{"compound": "low-density a-InGaZnO4 (ρ = 5.53 g/cm³)", "system": "Zn atom (with a share of the trapped electrons; neighbours O at 1.94, 1.99 and 1.99 Å; nearest metal Ga at 2.55 Å; 1.75 Å from the defect) at an O vacancy (charge 0; the missing O was bonded to 1 In, 1 Ga and 2 Zn; nearest metals Ga at 1.6 Å, Zn at 1.8 Å, In at 2.2 Å, Zn at 2.6 Å and Ga at 3.5 Å)", "method": "r2SCAN meta-GGA", "remark": "a learned potential made the glass", "gain of s electrons in the atom's sphere (relative to the same atom without the defect)": 0.05}